Simulation summary

- monoclinic aluminium niobate, Zr$_{\mathrm{Al}}$ center, 1 in 6: r2SCAN (remark: doubtful) largest spin moment on one atom 0.319 μB
- C14 Laves phase Ag$_2$K, (10$\bar{1}$0) surface, 9.9 Å film: PET-MAD-S 1.6 (machine-learned potential) surface energy 0.33 J/m2